With GGA-PBEsol, we obtain for IrSn (P63/mmc) (on the lattice of AuSn) a net moment of 0.0 μB per atom.

With LDA, we obtain for IrPtAg2 (P4/mmm) a net moment of 0.0 μB per atom.

With LDA, we obtain for Ag3Rh (P-6m2, hexagonal) (on the lattice of Ru3Rh) (remark: doubtful) a net moment of 0.0 μB per atom.

Calculations on ZrRuN (P4/nmm, tetragonal) (on the lattice of ZrWN) with GGA-PBEsol yield a net moment of 0.1 μB per atom.

With GGA-PBEsol, we obtain for AlCo2Ag (P4/mmm, tetragonal) a net moment of 0.5 μB per atom.

Calculations on CsTiBr3 (P63/mmc) with GGA-PBEsol (remark: doubtful) yield a net moment of 0.3 μB per atom.

With GGA-PBE, we obtain for Ti3Ni2 (P-3m1, trigonal) (on the lattice of Al3Ni2) a net moment of 0.3 μB per atom.

Calculations on ZrCoSb (F-43m, cubic) (on the lattice of TiCoSb) with WC yield a net moment of 0.0 μB per atom.

Calculations on CoNiGe2 (P4/mmm, tetragonal) with GGA-PBEsol yield a net moment of 0.1 μB per atom.

Calculations on FeAg3 (Pm-3m, cubic) with r²SCAN (remark: not the ground state) yield a net moment of 0.8 μB per atom.

Calculations on WRhCo2 (P4/mmm, tetragonal) with GGA-PBEsol yield a net moment of 0.1 μB per atom.

With GGA-PBEsol, we obtain for TiNiGe (F-43m, cubic) (on the lattice of TiNiSb) a net moment of 0.0 μB per atom.

Calculations on RhPtCu2 (P4/mmm, tetragonal) with GGA-PBE yield a net moment of 0.3 μB per atom.

With GGA-PBEsol, we obtain for TiCu (Pmma) a net moment of 0.1 μB per atom.

Calculations on Co3NiAl4 (Im-3m, cubic) with GGA-PBEsol yield a net moment of 0.1 μB per atom.

Calculations on titanium dibromide (Fm-3m, cubic) with HSE yield a net moment of 0.7 μB per atom.

With GGA-PBEsol, we obtain for Ru2Si (P-62m, hexagonal) (on the lattice of Pd2Si) a net moment of 0.2 μB per atom.

With GGA-PBEsol, we obtain for NiGa (Pm-3m, cubic) (on the lattice of RuGa) a net moment of 0.0 μB per atom.

With GGA-PBEsol, we obtain for V3Sn (Pm-3n) (on the lattice of V3Ge) a net moment of 0.0 μB per atom.

With LDA, we obtain for CoPtNiAl3 (P4mm, tetragonal) (on the lattice of IrPtNiAl3) a net moment of 0.0 μB per atom.

With LAK, we obtain for TiAg3 (I4/mmm, tetragonal) a net moment of 0.2 μB per atom.

Calculations on VCoSn (F-43m) (on the lattice of NbCoSn) with GGA-PBEsol yield a net moment of 0.0 μB per atom.

Calculations on Ru2GeTa (P4/mmm) with GGA-PBEsol yield a net moment of 0.0 μB per atom.

With r²SCAN, we obtain for Mg2FeCl6 (Fm-3m, cubic) a net moment of 0.5 μB per atom.